Calculations on a Zn atom (bonded to 4 O; 3.79 Å from the defect) at an O vacancy holding one H (charge -1; as H on metal; the missing O was bonded to 4 Zn; nearest metals Zn at 1.9 Å, Zn at 2.0 Å, Zn at 2.1 Å, Zn at 2.2 Å and Zn at 3.4 Å) in amorphous Ga-Zn oxide (Ga:Zn = 1:5) with LAK on r²SCAN geometries (remark: such values missed their lab check; a learned potential made the glass; it may ionize in a larger cell; metals trap two of the electrons, and in HSE06 such forms are almost never as stable as charge +1) yield an electric quadrupole interaction constant C_Q(⁶⁷Zn) of -10.8 MHz.